Computed values

HSE06-D3(BJ)//r²SCAN+rVV10 run on clean (11̄02) face of α-phase Al₂O₃, etch step *AlF2 + HF(g) → *AlF2-F + H (on 1 O), where F is shared with Al (HF splitting its H-F bond; once the site has reacted with 2 HF), supercell cross-section 1.22 nm² (remark: not checked against measurements; a barrierless path may exist; a higher saddle may lie on the way; the saddle covers only a later part of the step) finished: energy barrier measured from the path's initial state = -0.01 eV, E_TS (relative to separated reactants) = -1.76 eV, overall forward barrier (maximum energy rise between any two states in reaction order) = 0.00 eV
RPBE//r²SCAN+rVV10 run on bare wurtzite ZnO(10-10), etch step *ZnF + HF(g) → *ZnF-F + H (on 1 O), where F is shared with Zn (HF splitting its H-F bond; once the site has reacted with 1 HF), 1.34 nm² cell (remark: not checked against measurements; a barrierless path may exist; a higher saddle may lie on the way; a lower path may exist) finished: activation energy from the adsorbed state = 0.68 eV, E_TS (relative to separated reactants) = -0.01 eV, reverse barrier height = 0.65 eV
ωB97M-V//r²SCAN+rVV10 run on Si0.5Ge0.5(100), with OH on each dimer's Si and H on its Ge, on alternate sides of the row, reaction O-H* + Si2Cl6 → O-Si(SiCl3)Cl2* + HCl (first ligand exchange; SiCl3 = trichlorosilyl), 1.22 nm² cell (remark: r2SCAN+rVV10 missed its lab check on barriers; one random arrangement of the alloy) finished: activation energy from the adsorbed state = 0.66 eV, TS energy vs. separated reactants = -0.04 eV, reverse barrier from the adsorbed products = 0.98 eV, overall kinetic barrier for reaction and desorption (largest cumulative climb between any state and a later one) = 0.66 eV
r²SCAN+rVV10 run on clean InN(0001)-(2×2) surface with In adatoms, reaction Si2H6(g) → SiH3* + SiH3* (dissociative adsorption; SiH3 goes to the In adatom and SiH3 to the In rest atom) at an adatom and the nearest rest atom (bare In and bare In), periodic surface cell, 1.30 nm² (remark: this method missed its lab check on barriers; a lower path may exist; its electronic state is in doubt; the surface has already gained unpaired spins) finished: activation energy from the adsorbed state = 1.06 eV, max(E_j − E_i) over all states i and later states j of the reaction path = 1.06 eV
r²SCAN+rVV10 run on amorphous SiO2 with 4.1 OH per nm², reaction O-SiMe2Cl* + H2O → O-SiMe2(OH)* + HCl (co-reactant's ligand exchange; following O-H* + SiMe2Cl2 → O-SiMe2Cl* + HCl; the grafted Si is bonded to one O of the surface), 1.45 nm² cell (remark: this method missed its lab check on barriers; one patch of a glass that a learned potential made) finished: activation energy from the adsorbed state = 0.91 eV, energy of the transition state with respect to the infinitely separated reactants = 0.39 eV, reverse barrier from the adsorbed products = 0.87 eV
HSE06-D3(BJ)//r²SCAN+rVV10 with a CCSD(T) cluster correction run on β-Si3N4(0001) with 6.0 NH2 and 6.0 NH per nm², etch step (*N)2(*NH)Si(OCH3) + HF(g) + H2O(g) → (*N)2(*NH)SiF + CH3OH(g) + H2O(g) (HF replacing OCH3, with H2O as the proton's relay), 1.50 nm² cell (remark: r2SCAN+rVV10 missed its lab check on barriers; a lower path may exist; a proton is already shared or passed in the adsorbed state) finished: activation energy from the adsorbed state = 1.79 eV
PBE0-D3(BJ) on r²SCAN+rVV10 geometries run on a-WO₃, reaction W-O + NH3 → W-NH2 + H-O of one molecule with one W-O bond, for one 1.94 Å W–O bond chosen for its low-energy transition state, attacked W coordinated by 5 O, leaving O by 2 W, W–O–W angle 105° (remark: barely checked against measurements; a learned potential made the glass; other bonds change too; its cells are open ones, with large voids; probably about 0.2 eV too low, to judge by coupled cluster on molecules; the search is unsure in glasses with a metal) finished: energy barrier relative to the most stable pre-reaction complex at the bond = 0.90 eV
ωB97M-V//r²SCAN+rVV10 run on H-capped Si(110) surface, one H per top-layer Si atom, reaction Si-H* + SiH3(NiPr2) → Si-SiH3* + HNiPr2 (ligand exchange on a hydrogen-ended surface), periodic surface cell, 1.25 nm² (remark: not checked against measurements) finished: activation energy from the adsorbed state = 1.24 eV, TS energy vs. separated reactants = 0.69 eV, reverse barrier from the adsorbed products = 0.94 eV, overall kinetic barrier for reaction and desorption (largest cumulative climb between any state and a later one) = 1.25 eV
rev-vdW-DF2//r²SCAN+rVV10 run on otherwise H-covered 4H-SiC(000-1) with bilayer steps, reaction H(g) + F* → HF(g) (abstraction by a radical) at a surface Si atom at a step's edge, a neighbouring Si bears H, 2.62 nm² cell (remark: r2SCAN+rVV10 missed its lab check on barriers) finished: activation energy from the adsorbed state = 1.23 eV, TS energy vs. separated reactants = 1.14 eV, reverse barrier from the adsorbed products = 1.05 eV, overall kinetic barrier for reaction and desorption (largest cumulative climb between any state and a later one) = 1.23 eV
r²SCAN+rVV10 run on a-TiSi₂O₆, reaction Si-O + H2O → Si-OH + H-O of one molecule with one Si-O bond, single site picked for low TS energy, d(Si–O) = 1.61 Å, attacked Si coordination 4 O, leaving O coordination 1 Si + 2 Ti, angles to the bond at that O = 111°, 138° (remark: barely checked against measurements; a learned potential made the glass; other bonds change too; probably about 0.2 eV too low, to judge by coupled cluster on molecules; the search is unsure in glasses with a metal; includes the molecule's move from another atom, where it may react more easily; the attacked bond doesn't fully break) finished: energy barrier relative to the most stable pre-reaction complex at the bond = 0.96 eV
RPBE//r²SCAN+rVV10 run on Ge(100)-(2×1), with one SH and one H on each dimer, and every SH on the same side of the row, etch step (*Ge)2(*GeH)Ge(SH) + HCl(g) → (*Ge)(*GeH)GeCl(SH) + *GeH (HCl breaking the Ge-Ge back bond), at a site where one Ge atom starts bonded to S at 2.26, Ge at 2.45, Ge at 2.46, Ge at 2.50 Å, 1.28 nm² cell (remark: r2SCAN+rVV10 missed its lab check on barriers; a lower path may exist) finished: activation energy from the adsorbed state = 1.50 eV, E_TS relative to the separated reactants = 1.68 eV, activation energy of the reverse reaction = 0.75 eV, largest cumulative energy rise between any state and a later one on the reaction pathway = 1.68 eV
rev-vdW-DF2//r²SCAN+rVV10 run on (101̄0) surface of ruthenium carrying 1.1 Cl per nm² on the terrace, etch step *RuOCl + *Cl → RuOCl2(g) (the Ru is an adatom, and takes Cl from the terrace), 0.92 nm^2 surface supercell (remark: not checked against measurements; its electronic state is in doubt; r2SCAN+rVV10's magnetism here may be an artefact) finished: activation energy = 0.45 eV, reverse barrier from the adsorbed products = 0.09 eV
rev-vdW-DF2 on r²SCAN+rVV10 geometries run on a-As₂Se₃, reaction As-As + H2 → As-H + H-As of one molecule with one As-As bond, at the bond with the lowest TS energy found (remark: barely checked against measurements; a learned potential made the glass; probably about 0.2 eV too low, to judge by coupled cluster on molecules) finished: energy barrier relative to the most stable pre-reaction complex at the bond = 1.46 eV
r²SCAN+rVV10 run on fluorinated rutile SnO₂(110) (9.3 F/nm²), ligand transfer F* + Hhfac → hfac* + HF, which hands hfac to a top Sn atom (originally bonded to 5 O and 1 F), 1.29 nm^2 surface supercell (remark: this method missed its lab check on barriers; a lower path may exist; sensitive to the slab's thickness) finished: activation energy from the adsorbed state = 0.95 eV, E_TS relative to the separated reactants = 0.25 eV, reverse barrier from the adsorbed products = 0.25 eV
r²SCAN+rVV10 run on GaP (110) surface, otherwise clean, reaction AsHC(CH3)3* → AsH* + H* + CH2C(CH3)2(g) (β-hydride elimination; the group's β H atom goes to a surface P atom that is bonded to its site) at two bonded surface atoms (Ga-AsHC(CH3)3 and P-H), periodic surface cell, 1.25 nm² (remark: not checked against measurements; a lower path may exist) finished: activation energy = 2.56 eV, reverse barrier from the adsorbed products = 0.82 eV
rev-vdW-DF2//r²SCAN+rVV10 run on H-terminated diamond(111) with a single H on every uppermost C atom, etch step (*C)3CH + H(g) → (*C)2CH2 + *C• (H• breaking the C-C back bond), supercell cross-section 0.88 nm² (remark: r2SCAN+rVV10 missed its lab check on barriers; a lower path may exist; semilocal DFT tends to lower or remove radicals' barriers) finished: activation energy from the adsorbed state = 2.07 eV, E_TS (relative to separated reactants) = 1.93 eV, reverse barrier height = 0.41 eV, overall forward barrier (maximum energy rise between any two states in reaction order) = 2.07 eV